First-principles data

Task: estimate the SevenNet-0 (machine-learned potential) result for cubic barium zirconium oxide (Pm-3m) (uniaxially strained by -2.4% along [110], zero transverse strain).
Answer: strain energy 7.681 meV atom⁻¹ and axial stress under uniaxial loading (tensile positive) -6.813 GPa

Q: What does PET-OMAD-S (machine-learned potential) give for monoclinic AlNbO4 (C2/m) (+4.5% biaxial strain in the (100) plane)?
A: The strain energy is 43.26 meV atom⁻¹ and the average in-plane stress (tensile positive) is 12.21 GPa.

Q: What does GGA-PBEsol give for Cr3 P2 Ru3 (Pm) ((010) biaxial strain, ε = +2%) (remark: doubtful)?
A: The strain energy is 13.09 meV atom⁻¹.

Q: What does PET-MAD-S 1.6+D3(BJ) (machine-learned potential) give for ordered In<sub>0.875</sub>Ga<sub>0.125</sub>Te<sub>0.125</sub>Se<sub>0.875</sub> (P3m1) ([11-20]–[1-100] shear strain: +4.5%)?
A: The strain energy is 4.375 meV atom⁻¹ and the shearing stress is 1.044 GPa.

Task: estimate the PET-MAD-S 1.6 (machine-learned potential) result for ordered AlTa<sub>0.5</sub>Nb<sub>0.5</sub>O<sub>4</sub> (Cm) (+2% [100] uniaxial strain).
Answer: strain energy 2.611 meV atom⁻¹ and axial stress under uniaxial loading (tensile positive) 3.397 GPa

Q: What does MACE-MPA-0 (machine-learned potential) give for Fe1 H1 O2 (Pmn2<sub>1</sub>) ([100]–[001] shear strain: +4.5%)?
A: The strain energy is 3.016 meV atom⁻¹ and the shearing stress is 2.449 GPa.

Q: What does GGA-PBEsol give for ordered Sc<sub>0.5</sub>Ga<sub>0.5</sub>N (R-3m) ((10-10) biaxial strain, ε = +1%)?
A: The strain energy is 2.700 meV atom⁻¹ and the average in-plane stress (tensile positive) is 4.328 GPa.

Q: What does AM05 give for Al2 In1 P3 (P3m1) (-1% [1-100] uniaxial strain)?
A: The strain energy is 0.751 meV atom⁻¹ and the axial stress under uniaxial loading (tensile positive) is -1.086 GPa.